Calculated properties

[r2SCAN+rVV10] polar orthorhombic (Pca21) HfO2 with Al on 6.25% of the cation sites and Nb on 6.25% of the cation sites, clamped to the polar phase's (001) plane at +2% biaxial strain, in its own lowest orientation, one quasi-random Hf28Al2Nb2O64 cell: effective number of nearest neighbors of Al = 5.8, average length of bonds to Al = 1.967 Å, effective number of nearest neighbors of Hf = 6.4, average length of bonds to Hf = 2.125 Å, effective number of nearest neighbors of Nb = 6.0, average length of bonds to Nb = 2.023 Å
[optB88-vdW on rev-vdW-DF2 geometries] clean Ta(110) single-crystal surface, ordered monolayer of the sulfonic acid C18H38O3S (R-SO3H → RSO3* + ½ H2, R = octadecyl), surface density 5.21 molecules per nm², 2 in each cell (remark: not checked against measurements; noisy by about 0.05 eV): bare-substrate work function = 4.99 eV
[ωB97M-V//ωB97X-D3(BJ)] the gas-phase addition W((CH3)3CN)2(N(CH3)2)2 + SiH2Cl2 → W(SiH2ClNC(CH3)3)((CH3)3CN)(N(CH3)2)2Cl: transmission coefficient κ (Eckart tunneling, highest TS, 100 °C) = 1, transmission coefficient κ (Eckart tunneling, highest TS, 200 °C) = 1, transmission coefficient κ (Eckart tunneling, highest TS, 300 °C) = 1, transmission coefficient κ (Eckart tunneling, highest TS, 400 °C) = 1
[HSE] regular O atom (as a self-trapping site) near the interface of amorphous HfO2 on amorphous InGaZn4O7, site with 1 Ga, 1 In and 1 Zn neighbors in amorphous InGaZn4O7, 2.3 Å away from interface 1 (remark: one site in one model): net spin polarization N↑ − N↓ in charge state 0 = 0.00 μ_B
[RPBE on r2SCAN geometries] tantalum nitride (TaN) (space group P-62m), migration of the In interstitial (remark: not checked against measurements): activation energy for migration in the [001] direction = 2.65 eV, barrier to long-range 3D migration = 3.13 eV
[HSE06 on r2SCAN geometries] amorphous In-Ga-Zn oxide (In:Ga:Zn = 3:2:1), O atom (bonded to 2 In, 1 Ga and 1 Zn; to 1 In, 1 Ga and 1 Zn without the defect; 3.53 Å from the defect) at an O vacancy (charge 0; the missing O was bonded to 1 In, 1 Ga and 1 Zn; nearest metals Zn at 1.6 Å, Ga at 1.6 Å, In at 2.2 Å, Ga at 3.2 Å and Ga at 3.7 Å) (remark: such values missed their lab check; a learned potential made the glass): electric quadrupole coupling constant C_Q of the O-17 nucleus = -3.57 MHz
[PBE0-D3(BJ)/SMD//B3LYP-D4] HO2⁻ (O-O intact) cleavage of the Ti-N bond of TiF3-NH2 in aqueous solution, a cluster model of the oxidised surface of Ti nitride, extra explicit waters: 3, etchant: 1 M, path: new group binds to the metal first (remark: this method missed its lab check; the change with temperature is unreliable; the metal has fewer neighbors than in many solids, so may react far more easily than its film; the metal may hold too few waters; ωB97M-V's barriers on metals are below measured ones): log10 k (Eyring, per bond, k in s⁻¹, 80 °C, 1 M etchant) = 7.4
[HSE06-D3(BJ)//r2SCAN+rVV10] hydroxylated rutile-SnO2(110) carrying 4.7 terminal OH nm⁻² and 4.7 bridging OH nm⁻², reaction O-H* + Sn(OtBu)4 → O-Sn(OtBu)3* + tBuOH (first ligand exchange), 1.29 nm² simulation cell (remark: not checked against measurements; sensitive to the slab's thickness): reaction energy from separated reactants to separated products = -0.75 eV, reaction energy at the most stable site found, from separated reactants to separated products = -1.28 eV, energy of reaction from isolated reactants to adsorbed products, before any product desorbs = -1.37 eV, desorption energy E_des (gaseous product) = 0.63 eV
[ωB97M-V/SMD//B3LYP-D4] first transition state for Hf-O bond cleavage by F⁻ in the HfO2 cluster model Hf(OH)3-OHf(OH)3 in water, 3 further explicit waters, etchant at 1 mol/L, a path on which the metal first binds the new group; at this point: Hf-F forms: Hf(central)–O(leaving) Wiberg index = 0.45
[r2SCAN ΔSCF] amorphous InGaZnO4 of low density (5.24 g/cm³), O atom (neighbours Zn at 1.92 Å (which has 4 O), In at 2.07 Å (4 O), In at 2.12 Å (4 O); 1.87 Å from the defect) at an O vacancy (charge +2; the missing O was bonded to 1 In, 1 Ga and 1 Zn; nearest metals Zn at 1.8 Å, In at 2.3 Å, Ga at 2.5 Å, Ga at 3.5 Å and In at 4.0 Å) (remark: not checked against measurements; a learned potential made the glass; includes a lasting rearrangement of the glass; without the cell's charged background, about 0.2 eV higher per unit of positive charge): O 1s core-level binding energy shift relative to the O average in the defect-free film = 0.27 eV
[B2GP-PLYP-D3(BJ)//ωB97X-D3(BJ)] gas-phase ion-pair formation e⁻ + AsH(OiPr)2 → AsH(OiPr)⁻ + OiPr⁺ (rearranged) + e⁻ (remark: not checked against measurements): 0 K thermochemical limit for the reaction = 7.83 eV
[harmonic transition-state theory on RPBE//rev-vdW-DF2] the reaction Ru(MeCp)2* → Ru(cyclo[C(CH2)CHCHCHCH])(MeCp)* + H* on Ru(0001) precovered with 7.5 NH per nm², 1.59 nm² cell (remark: the layer has a lower arrangement that the search missed; may be too fast, as any rise to the separated fragments isn't counted; the reactant is unbound in this method, so this means little): log10(k1/s⁻¹), forward step, T = 200 °C = -7.5, log10(k1/s⁻¹), forward step, T = 300 °C = -4.0, log10(k1/s⁻¹), forward step, T = 400 °C = -1.5
[binary-encounter-Bethe (BEB) theory on G0W0 levels//ωB97X-D3(BJ)] gaseous TeH(NiPr2), name: (diisopropylamido)hydridotellurium (remark: this method missed its lab check): maximum total electron-impact ionization cross section = 26.3 Å²
[r2SCAN-D4/SMD//B3LYP-D4] aqueous Si-O scission with HF as the etching species (SiF3-OSi(OH)3 cluster for SiO2), no extra explicit H2O, [etchant] = 1 M, associative mechanism (remark: this method missed its lab check; the change with temperature is unreliable): log10 k (Eyring, per bond, k in s⁻¹, 80 °C, 1 M etchant) = -1.6
[rev-vdW-DF2] Al2O3(1-102) (α phase, clean surface), ordered monolayer of the thiol C8H18S (R-SH → RS* + H*, R = octyl, H* on a surface anion), surface density 2.74 molecules per nm², 2 in each cell (remark: this kind of calculation missed its lab check; such tilts were far too large): mean θ_tilt (tail axis to surface normal) = 63.5 deg
[HSE] ordered Hf0.5Zr0.5O2 (space group Pc), Al on the Zr site, spin magnetic moments of 2 and 1 μB in charge states +1 and 0, respectively (remark: the same atoms are lower as another defect; the host itself traps this carrier about as well): (+/0) charge transition level above the VBM = 0.54 eV, donor ionization energy (+/0) = 5.08 eV